Simulation summary

compound & space group & theory & volume [A^3/atom] \\
\hline
MgZnCd5Te7 & Cm & vdW-DF2 & 37.1 \\